First-principles data

r2SCAN+SOC predicts that MnSn5Br12 (C2/m) has a Mn orbital moment for magnetization along the b axis of 0.013 μB and a local orbital moment on Mn with [1 0 0.08] as the spin quantisation axis of 0.013 μB.